Simulation summary

Crystal  Symmetry  Theory  Remark  Formation energy [eV per atom]
CdHgS2  P3m1  vdW-DF-cx  doubtful: it includes the strain energy of another functional's geometry  -0.41
Hg5STe4  R3m  PET-OMat-S (machine-learned potential)  -  -0.13
AgCuIn4  I422  MACE-MPA-0 (machine-learned potential)  -  0.00
Bi2Sb2S3Te3  Cm  PBE+D3(BJ)  -  -0.25